Simulation summary

PBEsol predicts that the MgSiO3 (001) surface (Pnma) (9.7 Å film) has a conduction band minimum below the vacuum level of 3.41 eV. PBE predicts that a (110) slab of ZnO (about 10 Å thick) has a conduction band minimum below the vacuum level of 4.85 eV. PBEsol predicts that the (110) face of rutile (TiO2) (9.7 Å film) has a conduction band minimum below the vacuum level of 6.04 eV. As measured, TiO2 (rutile, P42/mnm) has an electron affinity of 4 eV. PBE+D3(BJ) predicts that a sheet of BiSb3S3Te3 (Cm) (1 layer) (remark: doubtful) has a conduction band minimum below the vacuum level of 4.05 eV. LDA predicts that the rock-salt PbSe (001) surface (6.2 Å film) has a conduction band minimum below the vacuum level of 3.47 eV. In the lab, PbSe (Fm-3m) shows an electron affinity of 4.2 eV. PBEsol gives the GaScY2N4 (11-20) surface (R3m) (6.6 Å film) a conduction band minimum below the vacuum level of 2.06 eV. PBEsol gives the (11-20) surface of Al2NP (R3m) (7.0 Å film) a conduction band minimum below the vacuum level of 4.01 eV. HSE06@PBE gives the anti-CdCl2-type Cs2O (11-20) surface (R-3m) (10.3 Å film) a conduction band minimum below the vacuum level of 1.25 eV. In the lab, Cs2O (R-3m) shows an electron affinity of 0.6 eV (approximate). rSCAN predicts that the Ga3In2P5 (11-20) surface (R3m) (4.0 Å film) has a conduction band minimum below the vacuum level of 3.74 eV. PBE predicts that the CaGeSi (11-20) surface (R3m) (9.8 Å film) has a conduction band minimum below the vacuum level of 3.13 eV. PBEsol gives a sheet of BiSbSe3 a conduction band minimum below the vacuum level of 5.03 eV. PBEsol gives the (110) surface of SnSiO4 (C2221) (5.1 Å film) a conduction band minimum below the vacuum level of 5.61 eV.